Simulation summary

compound, symmetry, system, functional, remark, result
gaseous Ir(MeCp)(chd), -, "name: (1,3-cyclohexadiene)(methylcyclopentadienyl)iridium", G0W0@ωB97X-D3(BJ)//ωB97X-D3(BJ), not checked against measurements, "binding energy of occupied level 13, counted from the highest, with levels of like energy grouped 13.8 eV; binding energy of occupied level 14, counted from the highest, with levels of like energy grouped 14.5 eV; binding energy of occupied level 15, counted from the highest, with levels of like energy grouped 14.9 eV; binding energy of occupied level 16, counted from the highest, with levels of like energy grouped 16.1 eV; binding energy of occupied level 17, counted from the highest, with levels of like energy grouped 16.8 eV; binding energy of occupied level 18, counted from the highest, with levels of like energy grouped 17.8 eV"
the gas-phase ligand exchange SiH2I2 + SiF4 → SiHFI2 + SiHF3, -, -, CCSD(T)//ωB97X-D3(BJ), not checked against measurements, molar reaction enthalpy ΔrH at T = 298 K 15.8 kJ/mol
VN (vanadium nitride), P-6m2, "In substitutional on vanadium (In_V), chemical potentials bounded by the elemental phases or spontaneous vacancy formation, competing compounds not considered", r²SCAN, not checked against measurements; a structure wasn't relaxed in its final electronic state, "defect formation energy of dissolved In, V-rich chemical potentials, bulk In reference 6.81 eV; defect formation energy of dissolved In, N-rich chemical potentials, bulk In reference 4.10 eV"
"amorphous multicomponent oxide with In, Ga and Zn cations in a mole ratio of 3:2:1", -, "O atom (neighbours Ga at 1.81 Å (which has 4 O), Ga at 1.88 Å (5 O), In at 2.10 Å (6 O); 3.45 Å from the defect) at an O vacancy holding one H (charge +1; as H on metal; the missing O was bonded to 3 In and 1 Ga; nearest metals In at 2.1 Å, In at 2.3 Å, In at 2.3 Å, Ga at 2.4 Å and Ga at 3.7 Å)", r²SCAN, "not checked against measurements; a learned potential made the glass; without the cell's charged background, about 0.2 eV higher per unit of positive charge; with the core hole its sign may differ", "O 1s binding energy shift without final-state effects, relative to the O average in the defect-free film -1.05 eV; O 1s binding energy shift in the initial-state approximation, relative to the same atom without the defect -0.46 eV"